- Ta3TiMn8Ga4 [Pm-3m], constrained to the Ta3TiMn8Al4 lattice: DFT (PBEsol) net magnetic moment μ 0.6 Bohr magnetons per atom
- B2 FeRh [Pm-3m]: vdW-DF-cx net magnetic moment μ 2.1 Bohr magnetons per atom; vs lab value: saturation moment per atom = 1.85 μB (CsCl-type, polycrystal, 52.0 at.% Rh; high-temperature ferromagnetic phase, extrapolated to 0 K, magnetization)